Calculations on CH3CHI on Ir(111) in the presence of preadsorbed acac (3.1 ligands/nm²) (1.61 nm² cell, acac: acetylacetonate) with RPBE//rev-vdW-DF2 (remark: the same calculation in rev-vdW-DF2 missed its lab check on clean surfaces; the layer rearranges into a higher form than its reference, and a lower one may exist; the layer has a lower arrangement that the search missed; the search may have missed a lower arrangement of the layer) yield an E_f [CH4(g)/HI(g)/H2(g) reference] of 4.50 eV.

Calculations on a Zn atom (bonded to 4 O; 3.75 Å from the defect) at an O vacancy (charge 0; the missing O was bonded to 2 Ga and 2 Zn; nearest metals Ga at 1.5 Å, Zn at 1.6 Å, Zn at 2.3 Å, Ga at 2.7 Å and Ga at 3.5 Å) in amorphous indium gallium zinc oxide with an atomic ratio of In:Ga:Zn = 1:3:6 with LAK on r²SCAN geometries (remark: such values missed their lab check; a learned potential made the glass; the sign means little, as η is near 1) yield a ⁶⁷Zn NQCC (C_Q) of 20.6 MHz.

With harmonic transition-state theory on r²SCAN+rVV10//rev-vdW-DF2, we obtain for the reaction Ru(cod)(CO)3* → Ru(cyclo[CCH2CH2CHCHCH2CH2CH])(CO)3* + H* on Ru(0001) precovered with 10.1 H per nm² (1.59 nm² cell, cod: 1,5-cyclooctadiene) (remark: the same calculation in rev-vdW-DF2 missed its lab check on clean surfaces' barriers; a bond is so stretched that an adsorbate may be little more than its pieces; a ligand is bound by another atom than usual; the barrier may be far too high, as the path may not begin at the reactant's lowest pose; the search may have missed a lower arrangement of the layer; only an estimate, as no saddle converged; may be too fast, as any rise to the separated fragments isn't counted) a lg(k_fwd/s⁻¹) at 200 °C of 10.5, a lg(k_fwd/s⁻¹) at 300 °C of 10.9 and a lg(k_fwd/s⁻¹) at 400 °C of 11.3.

With r²SCAN+rVV10, we obtain for one Sr atom on free-standing monolayer 1H-WS2 with two neighbouring empty S columns (at the transition state for passing through) a distance from the sheet's mid-plane of 0.00 Å, a QTAIM charge of Sr of 1.31 e, a m_Hirshfeld(Sr) of 0.12 μ_B, a total spin moment of the cell of 0.0 μ_B, a r_min(Sr–W) of 2.75 Å and a r_min(Sr–S) of 3.05 Å.

Calculations on a monolayer of In2SeTe2 adopting the α-In2Se3 structure, layer sequence Te–In–Te–In–Se from top to bottom (relaxed from a polar start, tetrahedral metal below and octahedral metal above) with HSE06 on r²SCAN+rVV10 geometries (remark: not checked against measurements; another form is lower than the polar one) yield a VBM energy at 0.23 of the Γ→M path referenced to the vacuum level above of -5.763 eV and an energy of the conduction band bottom at the zone centre with the top-side vacuum level set to zero of -5.402 eV.

Calculations on a P vacancy near the interface of pseudomorphic In0.5Ga0.5P on GaAs(001) (3.5 Å into the In0.5Ga0.5P from interface 1, at a site bonded to 2 Ga + 2 In) with HISS (remark: one site in one model; the same calculation in HSE06 missed its lab check) yield a +1/0 CTL relative to the GaAs VBM of 1.05 eV and a 0/-1 CTL relative to the GaAs VBM of 1.21 eV.

With PBEsol, we obtain for Cl at the Ir(111)/TaN(0001) coincidence interface with N-terminated WC-type TaN (A = 1.02 nm² per solute, coincidence lattice of 16:13 surface meshes, azimuthal rotation 13.9°, TaN strained by 2.7% and 2.7%) (remark: the same calculation in r2SCAN missed its lab check; an idealized interface, with no sites tried inside the TaN; the fracture surfaces are metastable) a change in ideal work of separation per segregant atom, Rice-Wang thermodynamic model, segregant on the TaN fracture surface (negative if embrittling) of -4.04 eV.

Calculations on an O atom (bonded to 2 In, 1 Ga and 1 Zn at 1.91 to 2.32 Å) in amorphous indium gallium zinc oxide with an atomic ratio of In:Ga:Zn = 10:1:1 (defect-free, melt-quenched sample 7) with r²SCAN with semicore states (remark: such values missed their lab check; a learned potential made the glass) yield a ¹⁷O quadrupole coupling constant (C_Q) of -2.46 MHz.

Calculations on migration of the Sn_{Pt}–V_{Pt} pair in face-centered cubic Pt (path: the lowest for long-range travel) with PBEsol (remark: this method missed its lab check) yield a migration volume (positive if pressure raises the barrier) of 2.5 Å^3, a minimum ∂Em/∂ε_biax over orientations, (111) plane, tensile strain positive of -65 meV/%, a strain derivative of the migration barrier for biaxial strain in the (111) plane (tensile positive), maximum over orientations of -6 meV/%, a minimum strain derivative of the migration barrier over orientations, uniaxial stress along [100] (tensile strain positive) of -110 meV/% and a largest (most positive) strain coefficient of the migration energy among orientations, under uniaxial tension along [100] of 57 meV/%.

Calculations on interstitially incorporated La in amorphous Ta75Si25 (relaxed from the largest voids, site-averaged) with RPBE on r²SCAN geometries (remark: not checked against measurements; a learned potential made the glass) yield a formation energy in the La-rich limit (bulk La reference) of 2.99 eV.

Calculations on O_As point defect close to the Al2O3/In0.5Ga0.5As(001) interface, As-terminated on the In0.5Ga0.5As side (4.4 Å into the In0.5Ga0.5As from interface 1, the upper As-terminated (001) face of In0.5Ga0.5As against Al2O3, site bonded to 2 Ga + 2 In) with r2SCAN (remark: one site in one model; one charge is only metastable; includes a wider rearrangement of the stack; the same calculation in HSE06 missed its lab check) yield a +1/-1 CTL relative to the In0.5Ga0.5As VBM of 0.24 eV.

Calculations on the reaction Ti(OiPr)4 → Ti(OiPr)3* + OiPr* (dissociative adsorption) on bare m-ZrO2(-111) (1.33 nm² surface cell) with r²SCAN+rVV10 (remark: the saddle covers only a later part of the step; charges from the smooth valence density) yield a net Bader charge on the gas-derived atoms at the transition state of -0.15 e.

Calculations on a surface Hf atom (bonded to 6 O, and to O of the adsorbate; 3.1 Å below the adsorbate-free surface's top heavy atom) beside reacted BuPO3H2 (split into C4H10O3P (on Hf) and H (on O)) on amorphous HfO2 with 6.7 OH per nm² (coverage 0.42 per nm²) with r²SCAN ΔSCF on r²SCAN+rVV10 geometries (remark: its lab check passed, but had no case like this; one small patch, and a learned potential made the glass; other products may be lower; less sure for a transition metal in a compound) yield a Hf 4f7/2 BE shift from the substrate signal of 0.51 eV, an initial-state term of ΔEB(Hf 4f7/2) relative to the substrate line of 0.39 eV and a Hf 4f7/2 final-state shift vs. the substrate line of 0.12 eV.

Calculations on the second transition state in the aqueous cleavage of the Ge-Ge bond of Ge(OGeH3)2(GeH3)-GeH3 (a cluster model of germanium under its native oxide) by OH⁻ (3 further explicit waters, etchant at 1 mol/L, associative path; at this point: Ge-Ge breaks) with B3LYP-D4/C-PCM yield a Ge–Ge(leaving group) distance of 3.256 Å and an absolute value of the imaginary frequency of 63 cm^-1.

Calculations on substitutional N on the C site with added H near the SiO2/4H-SiC{0001} interface (interface 1 (SiO2 on the silicon face, (0001), of 4H-SiC), 3.9 Å into the 4H-SiC) with r2SCAN (remark: one site in one model; a metastable level in HSE06; the passivant doesn't stay bonded at the defect; the same calculation in HSE06 missed its lab check) yield a Fermi level above the 4H-SiC VBM at which charge states +1 and 0 have equal formation energy of 0.28 eV.

With r2SCAN, we obtain for the N-O pair (NAs–OAs) in ZB GaAs (charge +1, Cs symmetry, local vibrational mode: the 4th highest of 6, shared by the defect's N and O) a KE(defect N)/KE(mode) of 0.56, a KE(defect O)/KE(mode) of 0.39 and an angular deviation from ⟨111⟩ of the motion of the nitrogen atom in the defect of 2 °.

Calculations on the C-Ti pair (CO–TiIn) in c-In2O3 (defect charge +2, S = 1/2, In position (6 × O, d_avg = 2.19 Å), ~C1 point symmetry) with HSE06 yield a sum of C atomic spin populations of 0.57 electrons, a sum of In atomic spin populations of 0.10 electrons, a sum of O atomic spin populations of 0.32 electrons and a sum of Ti atomic spin populations of 0.01 electrons.

Calculations on V_O–N complex near the a-SiO2/a-InGaZnO4 interface, model 2 (in the amorphous InGaZnO4, 1.3 Å away from interface 2) with HSE06 (remark: one site in one model; a metastable level; the glass itself may hold the carrier; includes a wider rearrangement of the stack; an unsure charge correction; this method missed its lab check) yield an ε(+5/+4) − E_VBM, a-InGaZnO4 of 1.79 eV.

With r2SCAN, we obtain for an O atom (bonded to 2 In and 2 Zn; 3.71 Å from the defect) at interstitial H (charge +1; as a hydroxyl; nearest metals Ga at 2.4 Å, Ga at 2.8 Å, Ga at 2.8 Å, Zn at 2.8 Å and Ga at 2.9 Å) in amorphous In-Ga-Zn oxide (In:Ga:Zn = 1:2:1) (remark: such values missed their lab check; a learned potential made the glass; includes a lasting rearrangement of the glass) a ¹⁷O quadrupole coupling constant (C_Q) of 2.18 MHz and an electric field gradient asymmetry parameter of 0.60.

With LAK on r²SCAN geometries, we obtain for an In atom (bonded to 6 O; 3.88 Å from the defect) at interstitial H (charge +1; as a hydroxyl; nearest metals Zn at 2.4 Å, In at 2.7 Å, In at 2.8 Å, In at 3.0 Å and In at 3.5 Å) in amorphous oxide of In and Zn in the atomic ratio 5:1 (remark: such values missed their lab check, which had only other elements; a learned potential made the glass) a ¹¹⁵In quadrupole coupling C_Q (eQV_zz/h) of 117 MHz.

Calculations on thermal ALD of Rh on Rh(100) from Rh(acetylacetonate)(CO)2, followed by N2H4 (doses: 10 Pa for 2 s then 100 Pa for 10 s, with 5 s purges, acac: acetylacetonate) with a mean-field microkinetic model on r²SCAN+rVV10//rev-vdW-DF2 (worse than guessing on published processes) (remark: this model missed its lab check; the model has no sink for the precursor's carbon, so any that stays limits growth; saturation is unsure, as dense layers rebuild the surface; no growth of Rh, with solid C favoured; that may be false, as this functional puts deposition too far uphill) yield a net per-cycle Rh growth at 100 °C of 0.00 atoms/nm² and a net per-cycle Rh growth at 200 °C of 0.0082 atoms/nm².

Calculations on gaseous Si(allyl)Cl3 (name: (allyl)trichlorosilane) with binary-encounter-Bethe (BEB) theory on G0W0 levels//ωB97X-D3(BJ) (remark: not checked against measurements) yield an electron-impact total ionization cross section (TICS) at 70 eV of 20.5 Å², an electron-impact total ionization cross section (TICS) at 100 eV of 19.7 Å², an electron-impact total ionization cross section (TICS) at 200 eV of 15.2 Å², an electron-impact total ionization cross section (TICS) at 500 eV of 8.72 Å² and an electron-impact total ionization cross section (TICS) at 1000 eV of 5.23 Å².

With RPBE on rescaled r²SCAN geometries, we obtain for a free-standing 2.27 nm thick (110) film of MoSi2 [I4/mmm] (10 atomic layers) (remark: this method missed its lab check on elements' work functions) a work function Φ of 3.99 eV.

Calculations on vacancy-assisted Sc migration in trigonal Al3Ni2 [P-3m1] (initial configuration Sc on Ni site plus V(Ni), ground-state pair has Sc shifted to the Al site) with r2SCAN (remark: not checked against measurements; may not be converged with the cell's size; the host rearranges differently round the pair and the lone vacancy) yield an Eb(solute–vacancy), with Eb > 0 for attraction of 1.68 eV.